Calculated properties

formula  space group  system  theory  remark  frequency of the lowest phonon-scattering resonance, sharp or broad, determined from scattering phase shifts [THz]
tetragonal germanium dioxide  -  C-on-O substitution, charge state -1, 1 unpaired electron  HSE06 (partly with r2SCAN force constants) + T-matrix  not checked against measurements; the defect's scattering is probably a little low; a charged defect's resonance can depend on the cell's size; leaves out scattering by the defect's spin or reorientation  6.2
monoclinic zirconia  -  C-on-O substitution, three-coordinate oxygen site, defect charge -2  PBEsol (partly with r2SCAN force constants) + T-matrix  not checked against measurements; the defect's scattering is probably a little low; a charged defect's resonance can depend on the cell's size; the host's anharmonic force constants fit less well than usual  9.5
gallium nitride  -  Mn-on-Ga substitution, neutral charge state, spin magnetic moment 4 μ$_{B}$  r2SCAN + T-matrix  not checked against measurements; leaves out scattering by the defect's spin or reorientation  3.7
zinc-blende GaAs  F-43m  Cd on Ga's site, charge -1  r2SCAN + T-matrix  not checked against measurements; the defect's scattering is probably a little low; a charged defect's resonance can depend on the cell's size  1.7
monoclinic hafnium oxide  P2$_{1}$/c, no. 14  Mg-on-Hf substitution, in the q = -2 charge state  PBEsol (partly with r2SCAN force constants) + T-matrix  not checked against measurements; the defect's scattering is probably a little low; a charged defect's resonance can depend on the cell's size; the host's anharmonic force constants fit less well than usual  4.5
germanium  -  Al interstitial defect, in the q = +1 charge state  HSE06 (partly with r2SCAN force constants) + T-matrix  not checked against measurements; from a small supercell, whose images affect the defect strongly  4.3
wurtzite beryllium oxide  -  C-on-Be substitution, charge state -2, C relaxed off-center, resembling an interstitial–vacancy pair  r2SCAN + T-matrix  not checked against measurements; the defect's scattering is probably a little low; a charged defect's resonance can depend on the cell's size  5.4
zinc-blende BP  F-43m  Mo on B's site, charge +1, 2 unpaired electrons  HSE06 (partly with r2SCAN force constants) + T-matrix  not checked against measurements; leaves out scattering by the defect's spin or reorientation; from a small supercell, whose images affect the defect strongly  3.0
C  Fd-3m  Sn on C's site, neutral  PBEsol (partly with r2SCAN force constants) + T-matrix  not checked against measurements; from a small supercell, whose images affect the defect strongly  6.3
MgO  Fm-3m  C on O's site, charge -2  PBEsol (partly with r2SCAN force constants) + T-matrix  not checked against measurements; the defect's scattering is probably a little low; a charged defect's resonance can depend on the cell's size  7.0
4H-silicon carbide  -  Ti interstitial defect, 4H polytype, charge +2, 2 unpaired electrons  HSE06 (partly with r2SCAN force constants) + T-matrix  not checked against measurements; the defect's scattering is probably a little low; a charged defect's resonance can depend on the cell's size; leaves out scattering by the defect's spin or reorientation; from a small supercell, whose images affect the defect strongly  6.5
zinc-blende GeSi  -  Au-on-Ge substitution, ordered structure, -1 charge state  r2SCAN + T-matrix  not checked against measurements; rough, as its electronic state depends on the k-points; the real, disordered material conducts heat much less well; sensitive to a small gap between the defect's levels  1.6
BN  F-43m  Cl on N's site, neutral  HSE06 (partly with r2SCAN force constants) + T-matrix  not checked against measurements; from a small supercell, whose images affect the defect strongly  11
cubic boron arsenide  F-43m, no. 216  Cu-on-B substitution, in the q = -2 charge state  r2SCAN + T-matrix  not checked against measurements  3.6
zinc selenide  -  P-on-Se substitution, in the q = -1 charge state  HSE06 (partly with r2SCAN force constants) + T-matrix  not checked against measurements; the defect's scattering is probably a little low; a charged defect's resonance can depend on the cell's size  2.9
gallium phosphide  -  As interstitial defect, in the q = -1 charge state  r2SCAN + T-matrix  not checked against measurements; the defect's scattering is probably a little low; a charged defect's resonance can depend on the cell's size  1.7
indium gallium zinc oxide  R3m, no. 160  Cr-on-Zn substitution, ordered configuration, +2 charge state, 2 unpaired spins  HSE06 (partly with r2SCAN force constants) + T-matrix  not checked against measurements; the defect's scattering is probably a little low; a charged defect's resonance can depend on the cell's size; leaves out scattering by the defect's spin or reorientation; the real, disordered material conducts heat much less well  2.5
indium arsenide  -  N-on-As substitution, zero net charge  r2SCAN + T-matrix  not checked against measurements; the host's gap nearly or wholly closes in this functional  1.9
indium phosphide  -  Mg-on-In substitution, in the q = -1 charge state  PBEsol (partly with r2SCAN force constants) + T-matrix  not checked against measurements; the defect's scattering is probably a little low; a charged defect's resonance can depend on the cell's size; the change in the bonds probably reaches beyond the atoms calculated  2.8
beta-gallium oxide  -  Br-on-O substitution, charge state +1, on the three-coordinate oxygen site next to two octahedrally coordinated gallium atoms  PBEsol (partly with r2SCAN force constants) + T-matrix  not checked against measurements; the defect's scattering is probably a little low; a charged defect's resonance can depend on the cell's size  2.3
rutile SnO2  P42/mnm  Fe on Sn's site, charge +1, 3 unpaired electrons  HSE06 (partly with r2SCAN force constants) + T-matrix  not checked against measurements; the defect's scattering is probably a little low; a charged defect's resonance can depend on the cell's size; leaves out scattering by the defect's spin or reorientation; the change in the bonds probably reaches beyond the atoms calculated  4.7
aluminum arsenide  -  In-on-Al substitution, zero net charge  PBEsol (partly with r2SCAN force constants) + T-matrix  not checked against measurements  1.8
beta-Si3N4  P63/m  P on Si's site, charge -3, P relaxed off the site, like an interstitial beside a vacancy  HSE06 (partly with r2SCAN force constants) + T-matrix  not checked against measurements; the defect's scattering is probably a little low; a charged defect's resonance can depend on the cell's size; this method makes the pure crystal's conductivity far too high  4.7
diamond cubic Si  Fd-3m  Mg on Si's site, charge -2  HSE06 (partly with r2SCAN force constants) + T-matrix  not checked against measurements  3.1